Calculated properties

We ran rev-vdW-DF2 on Al(N(CH3)2)Cl adsorbed on Al/Sc-terminated Al3Sc(111) and found that its minimum Al-Al bond length between adsorbate and surface is 2.67 Å, its shortest Al-Sc distance (adsorbate Al, surface Sc) is 2.85 Å, its shortest N-Sc distance (adsorbate N, surface Sc) is 2.35 Å, its intra-adsorbate Al–N bond length is 1.90 Å, its intra-adsorbate C–N bond length is 1.48 Å and its intra-adsorbate Al–Cl bond length is 2.13 Å.
We ran rev-vdW-DF2 on AlBr* on Al-terminated Al₃Ta(110) (remark: the surface itself rearranges; some starts fell apart, so it may be short-lived) and found that its minimum Al-Al bond length between adsorbate and surface is 2.49 Å, its shortest Al-Ta distance (adsorbate Al, surface Ta) is 2.63 Å and its intra-adsorbate Al–Br bond length is 2.37 Å.
We ran rev-vdW-DF2 on Al(dmap)Cl adsorbed on Al-terminated θ-CuAl2(001) (dmap: 1-dimethylamino-2-propoxide) and found that its minimum Al-Al bond length between adsorbate and surface is 2.58 Å, its shortest O-Al distance (adsorbate O, surface Al) is 1.90 Å, its d_max(C-C) within the adsorbate is 1.53 Å, its intra-adsorbate Al–O bond length is 1.87 Å, its intra-adsorbate C–O bond length is 1.45 Å and its intra-adsorbate Al–N bond length is 2.10 Å.
We ran rev-vdW-DF2 on AlH(CH₃)₂F* on Al-terminated RuAl(100) and found that its minimum Al-Al bond length between adsorbate and surface is 2.65 Å, its shortest Al-Ru distance (adsorbate Al, surface Ru) is 2.70 Å, its shortest C-Al distance (adsorbate C, surface Al) is 2.45 Å, its shortest F-Al distance (adsorbate F, surface Al) is 1.82 Å, its shortest H-Al distance (adsorbate H, surface Al) is 1.71 Å and its longest aluminum-carbon bond length in the adsorbate is 2.07 Å.
When Al(CH3CH(CH2)CH3)2Cp adsorbed on Al-terminated γ-TiAl(110) is calculated with rev-vdW-DF2 (remark: some starts fell apart, so it may be short-lived), the minimum Al-Al bond length between adsorbate and surface is 2.69 Å, the shortest Al-Ti distance (adsorbate Al, surface Ti) is 3.19 Å, the shortest C-Al distance (adsorbate C, surface Al) is 2.51 Å, the longest aluminum-carbon bond length in the adsorbate is 2.12 Å and the d_max(C-C) within the adsorbate is 1.55 Å.